Calculated properties

Calculations on missing oxygen atom in a low-density amorphous InGaZnO4 network of 4.75 g/cm³ (Δμ = 0 relative to ½O2, E_F = CBM, sample 2 with 168 atoms) with HISS (remark: a learned potential made the glass; not checked against measurements) yield a site-minimum formation energy, charge +2 of 3.63 eV.
With r2SCAN, we obtain for an H interstitial in amorphous In-Ga-Sn-Zn-O with atomic ratio In:Ga:Sn:Zn = 2:1:1:2 (Δμ = 0 relative to ½H2, E_F = CBM, sample 4 with 145 atoms) (remark: a learned potential made the glass; not checked against measurements; the trap may ionise in a larger cell) a formation energy at the energetically preferred site for a hydroxyl beside a pair of trapped electrons, net charge -1 of 0.73 eV.
With r2SCAN, we obtain for interstitial H in amorphous Sn-Zn oxide (Sn:Zn = 1:1) (155-atom sample no. 2, Fermi level at the conduction band minimum, against ½H2) (remark: a learned potential made the glass; not checked against measurements; corrected for the glass's own relaxation) a ΔE_f(q = -1) at the lowest-energy site, with q = -1 limited to the hydride of 0.74 eV.
Calculations on interstitial H in amorphous In-Sn-Zn oxide (In:Sn:Zn = 3:1:2) (145-atom sample no. 2, Fermi level at the conduction band minimum, against ½H2) with HISS (remark: a learned potential made the glass; not checked against measurements) yield a site-minimum formation energy, charge +1 of -1.04 eV, a ΔE_f(q = -1) at the lowest-energy site, with q = -1 limited to the hydride of 0.55 eV and a formation energy at the energetically preferred site for a hydroxyl beside a pair of trapped electrons, net charge -1 of -0.20 eV.
Calculations on hydrogen interstitial (H_i) in amorphous In-Ti oxide with In:Ti = 5:1 (Δμ = 0 relative to ½H2, E_F = CBM, sample 5 with 155 atoms) with HISS (remark: a learned potential made the glass; not checked against measurements; includes a lasting rearrangement of the glass) yield a formation energy at the energetically preferred site for a hydroxyl beside a pair of trapped electrons, net charge -1 of -0.09 eV.
With HISS, we obtain for interstitial H in a non-crystalline In-W-Zn mixed oxide (In:W:Zn = 3:1:2 by moles of metal) (Δμ = 0 relative to ½H2, E_F = CBM, sample 2 with 155 atoms) (remark: a learned potential made the glass; not checked against measurements) a site-minimum formation energy, charge +1 of -0.30 eV and a ΔE_f(q = -1) at the lowest-energy site, with q = -1 limited to the hydride of -0.52 eV.
Calculations on hydrogen interstitial (H_i) in amorphous In-Hf oxide with In:Hf = 5:1 (Δμ = 0 relative to ½H2, E_F = CBM, sample 3 with 155 atoms) with DD-PBE0 (remark: a learned potential made the glass; not checked against measurements; includes a lasting rearrangement of the glass) yield a formation energy at the energetically preferred site for a hydroxyl beside a pair of trapped electrons, net charge -1 of 0.17 eV.
With HISS, we obtain for interstitial H in a non-crystalline In-Hf-Zn mixed oxide (In:Hf:Zn = 3:1:2 by moles of metal) (Δμ = 0 relative to ½H2, E_F = CBM, sample 2 with 145 atoms) (remark: a learned potential made the glass; not checked against measurements) a site-minimum formation energy, charge +1 of -0.53 eV, a ΔE_f(q = -1) at the lowest-energy site, with q = -1 limited to the hydride of 0.25 eV and a formation energy at the energetically preferred site for a hydroxyl beside a pair of trapped electrons, net charge -1 of 0.34 eV.
With DD-PBE0, we obtain for hydrogen interstitial (H_i) in amorphous In-Sn oxide with In:Sn = 9:1 (Δμ = 0 relative to ½H2, E_F = CBM, sample 4 with 153 atoms) (remark: a learned potential made the glass; not checked against measurements) a site-minimum formation energy, charge +1 of -1.13 eV and a ΔE_f(q = -1) at the lowest-energy site, with q = -1 limited to the hydride of 1.04 eV.
Calculations on hydrogen interstitial (H_i) in amorphous In-Mg oxide with In:Mg = 5:1 (Δμ = 0 relative to ½H2, E_F = CBM, sample 4 with 145 atoms) with DD-PBE0 (remark: a learned potential made the glass; not checked against measurements) yield a site-minimum formation energy, charge +1 of -0.85 eV and a ΔE_f(q = -1) at the lowest-energy site, with q = -1 limited to the hydride of 0.89 eV.
With HSE06 (relaxed in HSE06), we obtain for hydrogen interstitial (H_i) in amorphous In-Sn oxide with In:Sn = 5:1 (Δμ = 0 relative to ½H2, E_F = CBM, sample 6 with 155 atoms) (remark: a learned potential made the glass; not checked against measurements; includes a lasting rearrangement of the glass) a formation energy at the energetically preferred site for a hydroxyl beside a pair of trapped electrons, net charge -1 of 0.89 eV.